RhB (rhodium monoboride) in P6_3/mmc, hexagonal, (10-10) slab, 5.8-Å-thick slab by PBEsol => E_vac − EF 4.50 eV